First-principles data

compound	space group	functional	remark	K0 [GPa]
AgGaSTe	I212121	MACE-MPA-0 (machine-learned potential)	-	42
orthorhombic K2NaIBr2	Immm, orthorhombic	vdW-DF	-	17
Ta3MoN2	P3m1	PET-OMat-S (machine-learned potential)	-	251
In5P2Bi3	I-4m2	MACE-MPA-0 (machine-learned potential)	-	41
CsMgAgTe2	I-4m2	GGA-PBEsol	-	23
RbKCa2Sb2	P4mm	PET-OMat-S (machine-learned potential)	-	18
monoclinic SrC2N2Se2	C2/c, monoclinic	GGA-PBEsol	-	25
trigonal Hf2Zr2O	P-3m1, trigonal	HSE12s	doubtful: the cell is unstable against strain in DFT	133
rhombohedral Na2GeTeO6	R-3, rhombohedral	CAM-B3LYP+SOC	-	187
monoclinic Zr2AlSi2	C2/c, monoclinic	PET-OMat-S (machine-learned potential)	-	126
Ga2GeTe	I-42d	PET-OMat-S (machine-learned potential)	-	41
trigonal ZrMoSe3Te	P3m1, trigonal	rVV10	-	39
cubic WMnFeAl	F-43m, cubic	BEEF-vdW	-	243
trigonal Al6N5As	P31m, trigonal	PET-OMat-S (machine-learned potential)	-	155
tetragonal NbW5Mo2	I4/mmm, tetragonal	GGA-PBEsol	-	294
tetragonal VAu	P4/nmm, tetragonal	GGA-PBEsol	-	193
hexagonal Ti4ZnInP2	P-6m2, hexagonal	MACE-MPA-0 (machine-learned potential)	-	103
rhombohedral K2BaW2O8	R-3m, rhombohedral	HISS	-	36
tetragonal HfRh2Fe	P4/mmm, tetragonal	GGA-PBEsol	not the ground state	196
CsRbLi2S2	P4mm	SevenNet-l3i5 (machine-learned potential)	-	20
orthorhombic ordered In0.4Al0.6As0.6Sb0.4	Imm2, orthorhombic	GGA-PBEsol	-	58
ZrNb2Mn	Immm	GGA-PBEsol	-	173
monoclinic Nb8AgPd3	C2/m, monoclinic	MACE-MPA-0 (machine-learned potential)	-	164
cubic Ru3PdAl4	Im-3m, cubic	GGA-PBEsol	-	210